triclinic Li2PdCl6 [P-1]; DD-RSH-CAM; calculated band gap energy E_g from DD-RSH-CAM: 3.79 eV